DFT results

Crystal  Case  Theory  Remark  Result
vacancy-compensated La-doped Pca2₁ HfO₂, La on 6.25% of cation sites and vacancies on 1.56% of O sites  lattice-matched to the polar phase's (001) plane under -3% biaxial strain, own minimum-energy orientation, cation disorder from a single Hf₃₀La₂O₆₃ SQS  r²SCAN+rVV10  -  mean Bader charge of La 2.13 e; mean Bader charge of Hf 2.72 e; mean Bader charge of O -1.36 e
pristine rutile GeO₂(110)  etch step *GeCl + HCl(g) → *GeCl-Cl + H (on 1 O) (HCl splitting its H-Cl bond; once the site has reacted with 1 HCl), 1.07 nm² surface cell  HSE06-D3(BJ)//r²SCAN+rVV10  not checked against measurements; other bonds change too; sensitive to the slab's thickness  reaction energy (from the separated reactants to the product) -1.48 eV
Si-F bond breaking on halogen-etched silicon with H2O as the attacking species (Si(SiH₃)₃-F cluster, aq.)  +6 explicit H2O, pure H2O, associative  LC-ωPBE-D3(BJ)/SMD//B3LYP-D4  this method missed its lab check; no saddle was found, so a constrained structure stands in for it  Gibbs energy of the second transition state relative to the separated reactants (Si-F breaks, 25 °C) 58.0 kJ/mol
am-HfO₂ with a surface OH concentration of 6.7 per nm²  Ti atom (bonded to 4 I, and to 2 O of the surface) of intact adsorbed TiI4, surface concentration Γ = 0.84 nm⁻²  r²SCAN ΔSCF on r²SCAN+rVV10 geometries  not checked against measurements; one small patch, and a learned potential made the glass; less sure, as electrons probably drifted into a level that the hole pulls down; less sure for a transition metal in a compound  core-level Ti 2p3/2 binding-energy shift (relative to Ti bonded to 4 I in gaseous titanium tetraiodide) -1.35 eV; final-state (screening) part of the Ti 2p3/2 shift (relative to Ti bonded to 4 I in gaseous titanium tetraiodide) -1.02 eV